DFT results

| Formula | System | Method | Directionally averaged hole effective mass (harmonic mean) [m0] |
|---|---|---|---|
| HfZrSe₄ | two-dimensional structure | r²SCAN | 0.199 |